formula	space group	system	functional	d(Ga–As) of the most stretched bond at shear strain γ = 0% [Å]	d(Ga–As) of the most stretched bond at shear strain γ = 1.4% [Å]	d(Ga–As) of the most stretched bond at shear strain γ = 3.5% [Å]	d(Ga–As) of the most stretched bond at shear strain γ = 7% [Å]	d(Ga–As) of the most stretched bond at shear strain γ = 10.5% [Å]	d(Ga–As) of the most stretched bond at shear strain γ = 14% [Å]
GaAs (gallium arsenide)	F-43m, no. 216	ordered alloy formed by replacing 1 out of every 8 Ga atoms with B, neutral Ga7BAs8 supercell, space group F-43m, (111)[11-2] shear, all other stress components relaxed	r2SCAN meta-GGA	2.483	2.486	2.492	2.504	2.518	2.535